First-principles data

At the r2SCAN+rVV10 level, Tl2AgCuCl6 (I4/mmm) shows a calculated band gap E_g of 0.00 eV.
At the DFT-HSE06 level, MnVO4 (Cmcm) shows a calculated band gap E_g of 1.67 eV.
According to r2SCAN+rVV10, Tl3BiTe (P21/m) has a calculated band gap E_g of 0.00 eV.
According to DFT-r2SCAN, Ra2CdReO6 (Fm-3m) has a calculated band gap E_g of 0.07 eV.
At the DFT-HSE06 level, ZnCrSnS4 (Imma) shows a calculated band gap E_g of 0.00 eV.
At the DFT-HSE06 level, Cs3Ag2NpBr9 (P-3m1) shows a calculated band gap E_g of 1.25 eV.
At the DFT-r2SCAN level, HfMo2Ga2 (P4/mbm) shows a calculated band gap E_g of 0.00 eV.
According to r2SCAN+rVV10, FrBiCdCl6 (P312) has a calculated band gap E_g of 4.48 eV.